r2SCAN run on LiTl3O4 (I-42m, #121) finished: average partial charge on lithium by Bader partitioning = 0.90 e, average partial charge on thallium by Bader partitioning = 1.19 e, average partial charge on oxygen by Bader partitioning = -1.12 e
r2SCAN run on Sc2HfAs2 (P4/mbm, #127) finished: DOS at EF = 0.45 per eV per atom
r2SCAN run on Zr6Sn2Si (P-62m, #189) finished: Si 3p orbital occupancy per atom = 3.0, Si 3p-band center vs. EF (occupied states) = -2.79 eV
r2SCAN run on ZrCuSiAs-type LaMnAsO finished: m* of holes parallel to the (001) plane = 0.49 mₑ, mh* along c = 13 mₑ
r2SCAN+U+rVV10 run on Fe2SbCl8 (C2/m) finished: mean-field critical temperature = 205 K, Weiss temperature = 66 K, magnon band width = 39 meV, speed of the fastest magnons = 7.5 km s⁻¹
r2SCAN run on Ca2Pt4CuAs3 (P-4m2, #115) finished: average Bader volume of Ca = 13.6 Å³, average Bader volume of Pt = 22.9 Å³, average Bader volume of Cu = 13.5 Å³, average Bader volume of As = 18.0 Å³
r2SCAN run on LaSc3Au2 (Pmc2_1, #26) finished: ΔHf = -0.64 eV atom⁻¹
r2SCAN run on Y3MgPt8 (R3m, #160) finished: ε2 at 0.5 eV excluding the intraband (Drude) term = 76, ε2 at 0.75 eV excluding the intraband (Drude) term = 60, ε2 at 1 eV excluding the intraband (Drude) term = 43, ε2 at 1.25 eV excluding the intraband (Drude) term = 21, ε2 at 1.5 eV excluding the intraband (Drude) term = 19, ε2 at 2 eV excluding the intraband (Drude) term = 25
r2SCAN run on LaIrZn3 (Cmcm, #63) finished: worst-axis resistivity scaling figure of merit ρ0 × λ = 23.1 ×10⁻¹⁶ Ω m²
r2SCAN run on Nb5Cu4Si4 (I4/m, #87) finished: ε2 at 3 eV excluding the intraband (Drude) term = 16, ε2 at 5 eV excluding the intraband (Drude) term = 11
r2SCAN with spin–orbit coupling run on antarcticite (CaCl2·6H2O) finished: spin-orbit-induced spin splitting in the valence band = 0.00 meV, spin splitting ΔCB = 0.00 meV
r2SCAN run on BaRh4As12 (Im-3, #204) finished: ε2 at 0.5 eV excluding the intraband (Drude) term = 39, ε2 at 0.75 eV excluding the intraband (Drude) term = 16, ε2 at 1 eV excluding the intraband (Drude) term = 14, ε2 at 1.25 eV excluding the intraband (Drude) term = 10, ε2 at 1.5 eV excluding the intraband (Drude) term = 7.6, ε2 at 2 eV excluding the intraband (Drude) term = 9.9